We ran GGA-PBEsol on the (010) surface of SnSi2Ge3 (Imm2) (6.1 Å film, hydrogen-capped) and found that its electron affinity χ is 3.36 eV.
When monoclinic ordered In₀.₅Sc₀.₅N (Cm, no. 8) is calculated with GGA-PBEsol, the minimum nearest-neighbour distance is 2.085 Å.